At the r2SCAN+U level, SrMn4O8 in C2/m shows an average phonon frequency of the Sr atoms of 118 cm^-1, an average phonon frequency of the Mn atoms of 311 cm^-1 and an average phonon frequency of the O atoms of 464 cm^-1.